Computed values

Au1 Th1 in Cmcm, neutral interstitial Au, 24-atom cell
functional: DFT-r2SCAN
density of states within about 0.4 eV of the Fermi level: 0.857 states/eV per atom

B32 LiAl, In incorporated on the Li sublattice, 1 in 16
functional: DFT (LDA)
density of states within about 0.4 eV of the Fermi level: 0.221 states/eV per atom

Pt3 S5 Se1 in P3m1
functional: rev-vdW-DF2
density of states within about 0.4 eV of the Fermi level: 0.135 states/eV per atom

Co in Fm-3m, neutral H in an interstitial position, 27-atom cell
functional: DFT-PBE
density of states within about 0.4 eV of the Fermi level: 1.096 states/eV per atom
spin polarisation near the Fermi level: -56.74 %
net spin moment of the cell: 42.26 μB
largest spin moment on one atom: 1.621 μB